First-principles data

the elementary step O2* → 2O* on Ru(0001) with an O precoverage of 11.8 × 10¹⁴ atoms/cm² (in-plane cell area 1.02 nm²) was studied in harmonic transition-state theory on RPBE//rev-vdW-DF2, where its log10 of the forward rate constant in s⁻¹ at 200 °C equals 11.2, its log10 of the forward rate constant in s⁻¹ at 300 °C equals 11.5, its log10 of the forward rate constant in s⁻¹ at 400 °C equals 11.7 and its log10 of the reverse rate coefficient in s⁻¹ per surface site at 300 °C, for unit coverages of the reacting species equals -10.6.
Within harmonic transition-state theory on RPBE//rev-vdW-DF2, the Langmuir–Hinshelwood step cyclo[C(CHC)CCCHCHCH](a) + O(a) → cyclo[C(CC)CCCHCHCH](a) + OH(a) over Mo(321) is found to have a common logarithm of the rate constant of the forward reaction in s⁻¹ per site, at 200 °C and unit coverages of -4.5, a common logarithm of the rate constant of the forward reaction in s⁻¹ per site, at 300 °C and unit coverages of -1.3, a common logarithm of the rate constant of the forward reaction in s⁻¹ per site, at 400 °C and unit coverages of 0.8 and a log10 of the reverse rate coefficient in s⁻¹ per surface site at 300 °C, for unit coverages of the reacting species of 2.6.